Computed values

InGaSeTe, neutral selenium-on-tellurium antisite defect in a sheet, periodic cell with 36 atoms
functional: DFT (PBEsol)
remark: doubtful
electron affinity: 4.47 eV

Si₂GeC in #8
functional: DFT (PBEsol)
shortest distance between two atoms: 1.898 Å

Fe₂CoPd in #123
functional: EAM (force field)
shear modulus (Hill average): 39.80 GPa
Young's modulus (Hill average): 110.2 GPa
elastic constant C11: 224.1 GPa
elastic constant C12: 126.5 GPa
elastic constant C13: 158.7 GPa
elastic constant C33: 154.3 GPa

Be₃Ga in #187, neutral gallium vacancy, Be-rich limit, 48-atom supercell
functional: DFT (PBE)
remark: doubtful: it includes the strain energy of another functional's geometry
formation energy: -0.62 eV

Cs6InAs3 in P21/m
functional: rev-vdW-DF2
remark: doubtful: it includes the strain energy of another functional's geometry
formation energy: -0.43 eV/atom

wurtzite SiGe, (112̄0) surface plane, H-passivated thin film, t = 5.9 Å
functional: DFT (r2SCAN)
ionization energy: 5.23 eV

Na₂NbSbO₆ in #146, neutral oxygen vacancy (3-fold site), 40-atom supercell, referenced to the pure elements
functional: DFT (r2SCAN)
remark: doubtful: it includes the strain energy of another functional's geometry
formation energy: 4.15 eV

B1 LuSe, (110) surface plane, d_slab = 15.9 Å
functional: DFT (PBE)
mean distance to the nearest neighbour: 2.787 Å
distance between the film's outermost nuclei: 14.22 Å
shortest distance between two atoms: 2.729 Å

NbWS₄ in #160, substitutional iron on the niobium site, substitution level 1/4
functional: vdW-DF-cx
remark: doubtful
density of states within about 0.4 eV of the Fermi level: 0.143 states/eV per atom

Si3CGe2 in I-4m2
functional: DFT (LDA)
lattice constant a: 3.592 Å
lattice constant c: 15.54 Å

InBTeF4 in F-43m, Br substituting for Te, 1 in 4
functional: revPBE
remark: doubtful: it includes the strain energy of another functional's geometry
substitution energy: -1.37 eV

W₃S₄Se₂ in #8, nanosheet, 1 ML
functional: optB88-vdW
formation energy: -0.81 eV/atom

NbO in Pm-3m, (110) surface, 4.0 Å film
functional: DFT (PBE)
remark: doubtful: it includes the strain energy of another functional's geometry
surface energy: 2.62 J/m2

Li₃PS₂Se₂ in #113
functional: DFT (PBE)
formation energy: -0.86 eV/atom

NaLiAg₈Cl₁₀ in #2
functional: DFT (PBE)
mean electron effective mass: 0.30 m_e

TiPdSi₂ in #31
functional: PET-MAD-S 1.6 (machine-learned potential)
shear modulus (Hill average): 48.70 GPa
Young's modulus (Hill average): 130.8 GPa

NbC, film with its surfaces parallel to the (001) planes, thickness: approx. 9 Å
functional: PW91
calculated band gap: 0.00 eV

CrMoO₆ in #26
functional: PET-OMat-S (machine-learned potential)
remark: doubtful: it relaxed to a cell whose proportions differ from the given one's by over 8%
volume: 17.5 Å³/atom

Na₄TeSeO₆ in #143
functional: HSE06@PBE
calculated band gap: 4.78 eV

Al₃PAs₂ in #156, (112̄0) surface plane, d_slab = 7.9 Å
functional: r2SCAN+D3(BJ)
calculated smallest direct gap: 1.699 eV

Ag₃Cu₃Sn₂ in #6, substitutional cadmium on the silver site (site 3 of 3), substitution level 1/12
functional: DFT (PBEsol)
lattice constant a: 4.913 Å
lattice constant b: 4.429 Å
lattice constant c: 5.976 Å
mean distance from the doped site to its 12 nearest neighbours: 2.912 Å
change in volume per atom: 0.867 %

cubic SrHfO3 in Pm-3m, neutral O interstitial, 40-atom cell, from the pure elements
functional: DFT (LDA)
remark: doubtful: it includes the strain energy of another functional's geometry
formation energy: 1.35 eV

Ruddlesden-Popper Sr2TiO4 in I4/mmm, (001) surface, 18.8 Å film
functional: DFT (PBEsol)
ionization energy: 4.10 eV

MoS2, sheet
functional: MS2
remark: doubtful: it includes the strain energy of another functional's geometry
formation energy: -0.89 eV/atom